Calculated properties

[DD-RSH-CAM] silver tetrachloroaurate (C2/c), Cl-site F, 8f lattice site located at 0.12, 0.02, 0.41: (0/+) level relative to the valence band maximum = 0.36 eV, (0/+) level's depth below the conduction band minimum = 2.53 eV
[r2SCAN with HSE06 band edges] 3R-copper aluminum oxide, Al interstitial (remark: further charges may be stable): (2+/3+) level relative to the valence band maximum = 0.73 eV, (2+/3+) level's depth below the conduction band minimum = 2.75 eV, (+/2+) level relative to the valence band maximum = 1.69 eV, (+/2+) level's depth below the conduction band minimum = 1.79 eV
[r2SCAN with HSE06 band edges] CuSi2P3 (Cc), P-site O, 4a position with (x, y, z) = (0.12, 0.08, 0.37): (0/+) level relative to the valence band maximum = 0.95 eV, (0/+) level's depth below the conduction band minimum = 0.03 eV
[r2SCAN with HSE06 band edges] calcium orthostannate (Pbam), Sn-site Ni (remark: further charges may be stable): (+/2+) level relative to the valence band maximum = 0.24 eV, (+/2+) level's depth below the conduction band minimum = 4.26 eV, (0/+) level relative to the valence band maximum = 0.73 eV, (0/+) level's depth below the conduction band minimum = 3.76 eV, (−/0) level relative to the valence band maximum = 2.26 eV, (−/0) level's depth below the conduction band minimum = 2.24 eV
[HSE] Ca5Ga6O14 (Cmc2_1), Ga-site Mg, site 8b, x/a = 0.24, y/b = 0.1, z/c = 0.27: (−/0) level relative to the valence band maximum = 0.88 eV, (−/0) level's depth below the conduction band minimum = 4.03 eV
[r2SCAN with HSE06 band edges] BaBi2B4O10 (P2_1/c), Ba-site K (remark: further charges may be stable): (−/0) level relative to the valence band maximum = 0.81 eV, (−/0) level's depth below the conduction band minimum = 3.89 eV
[HSE] ordered Hg0.5Cd0.5Te0.5Se0.5 (R3m), Hg-site La: (0/+) level relative to the valence band maximum = 0.40 eV, (0/+) level's depth below the conduction band minimum = 0.00 eV
[r2SCAN+rVV10 with HSE06 band edges] spinel Er2MgSe4, Er-site Ca (remark: further charges may be stable; 4f levels left out): (−/0) level relative to the valence band maximum = 0.28 eV, (−/0) level's depth below the conduction band minimum = 1.91 eV
[r2SCAN+rVV10 with HSE06 band edges] rock-salt strontium sulfide (Fm-3m), interstitial H atom: (−/+) level relative to the valence band maximum = 2.17 eV, (−/+) level's depth below the conduction band minimum = 1.28 eV
[DD-RSH-CAM] CsTmZnTe3 (Cmcm), Zn-site Al (remark: 4f levels left out): (−/+) level relative to the valence band maximum = 2.25 eV, (−/+) level's depth below the conduction band minimum = 0.21 eV
[r2SCAN+rVV10 with HSE06 band edges] ordered CdTe0.25Se0.75 (R3m), Cd-site Li, 3a position with (x, y, z) = (0, 0, 0.75): (−/0) level relative to the valence band maximum = 0.09 eV, (−/0) level's depth below the conduction band minimum = 0.83 eV
[HSE] ordered CdTe0.25Se0.5S0.25 (I-42m), Cd-site vanadium: (0/+) level relative to the valence band maximum = 1.11 eV, (0/+) level's depth below the conduction band minimum = 0.45 eV